Within r²SCAN, BePd₂Ni₂ (I4/mmm, No. 139) is found to have a magnetic moment per atom of 0.00 μ_B/atom.